| compound | symmetry | case | theory | surface energy per unit area [J m-2] |
|---|---|---|---|---|
| Hf2Se3 | Fddd | (013) surface | r2SCAN | 0.54 |
| Co5AlSi2 | R-3m | (01-18) surface | r2SCAN | 2.00 |
| (10-12)-oriented Cr2GeC MAX phase surface | P63/mmc | - | PBEsol | 1.87 |
| (20-23)-oriented Y4Mn3Al5 surface | P-6m2 | - | r2SCAN | 1.41 |